Computed values

- LiY2Si2 in #127: r2SCAN net moment 0.15 μB per atom
- B1 ZnO, Zn_i: a hydrogen-like model (on r2SCAN's band mass) (remark: a hydrogen-like estimate) defect's donor level, below the conduction-band bottom 0.01 eV, defect's deepest level, from the nearer band edge 0.02 eV
- Y2Al3Si in #166, (0001)-oriented surface: r2SCAN surface energy 1.29 J/m²
- Al2SeO6 in #58, (1 0 0)-oriented surface: r2SCAN surface energy 1.24 J/m²
- Ti3ON in #12, (1 3 1)-oriented surface, sites: 1: RPA, on RPBE's structures adsorption energy of H in the RPA -0.65 eV
- Sn2Se3 in #164: HSE06 calculated band gap 0.00 eV
- Cs2NaGdBr6 in #225: r2SCAN density 4.16 g/cm³, energy above competing phases -14 meV/atom, cohesive energy 3.54 eV/atom [lab value: density = 4.19 g/cm³]
- Nb4NiBi2 in #140: r2SCAN, for its lowest face surface energy 0.81 J/m², work function 4.50 eV
- forsterite (Mg2SiO4) in Pnma, (100) surface: G0W0 from r2SCAN, with the vacuum from r2SCAN electron affinity by G0W0 at the most stable face -0.48 eV, ionisation energy by G0W0 at the most stable face 7.93 eV
- Ti5Sn3 in Pnma, (010) surface: r2SCAN+rVV10 surface energy 1.78 J/m²
- Hf5Si3N in #193: PBEsol density 11.50 g/cm³, energy above competing phases -21 meV/atom, states at Fermi level 0.31 per eV per atom
- Ca4RuO6 in #167: r2SCAN shear modulus 60 GPa, Young's modulus 153 GPa